Sc₃InN₄ (space group Pm3̄m); PBE; bulk modulus 189 GPa
In2GaAlO6 (space group Cm); MACE-MPA-0+D3(BJ) (machine-learned potential); bulk modulus 105 GPa
W₃HfO₈ (space group P2/m); PET-OMAD-S (machine-learned potential); bulk modulus 256 GPa
Pd3Ir (space group Pm-3m); PBEsol; bulk modulus 251 GPa
In₃As₂Sb (space group Cm), ordering with Cm symmetry, 50% of pairs unlike; PET-OMAD-S (machine-learned potential); bulk modulus 48 GPa
HfTa₂Nb₂N₅ (space group I4/mmm); PET-OMAD-S (machine-learned potential); bulk modulus 295 GPa
Be₁₂Cr (space group I4/mmm); SevenNet-0 (machine-learned potential); bulk modulus 164 GPa
Na5YSe2S2 (space group P21); PET-OMat-S (machine-learned potential); bulk modulus 22 GPa
TiZrC2 (space group P63mc); PET-OMat-S (machine-learned potential); bulk modulus 149 GPa
PdIn (space group Pm3̄m); PBE; bulk modulus 115 GPa
Hf4ZrTiSi2O16 (space group P-4m2); PET-OMat-S (machine-learned potential); bulk modulus 196 GPa
loellingite FeAs₂; PBEsol; bulk modulus 160 GPa
fluorite-type SnO₂ (space group Fm3̄m); r2SCAN; bulk modulus 226 GPa; vs expt.: SnO2 (cassiterite, P42/mnm): bulk modulus 218 GPa (isothermal)
ZrSe₂ (space group P2₁/c); r2SCAN+D3(BJ); bulk modulus 60 GPa
Ag₃SBr (space group R3); PBEsol; bulk modulus 58 GPa
2H-Ag; SevenNet-0 (machine-learned potential); bulk modulus 91 GPa; vs expt.: Ag (Fm-3m): bulk modulus 105 GPa (adiabatic)